First-principles data

formula	symmetry	method	calculated Eg (with SOC) [eV]
tetragonal InNi4La2Sb3	P-4m2	r2SCAN	0.00